Calculations on an O atom (neighbours Ga at 1.93 Å (which has 4 O), Ga at 1.94 Å (4 O), Ga at 1.97 Å (4 O), Zn at 2.20 Å (4 O); 1.89 Å from the defect) at an O vacancy (charge +2; the missing O was bonded to 2 Ga and 1 Zn; nearest metals Ga at 1.7 Å, Ga at 2.0 Å, Zn at 2.3 Å, Ga at 2.6 Å and Ga at 2.7 Å) in amorphous Ga-Zn oxide (Ga:Zn = 1:1) (1 eV broadening, energy scale calibrated to ZnO's measured peak) with r2SCAN with a full core hole (remark: not checked against measurements; a learned potential made the glass) yield a peak cross-section of the O K-edge absorption (1st of 3 peaks) of 1.36 Mb, a peak cross-section of the O K-edge absorption (2nd of 3 peaks) of 1.14 Mb and a peak cross-section of the O K-edge absorption (3rd of 3 peaks) of 0.50 Mb.